Simulation summary

1. CrPb4 (Im-3m): r2SCAN (remark: not the ground state; without LO-TO splitting) highest phonon wavenumber at q = 0 (without LO–TO splitting) 178 cm^-1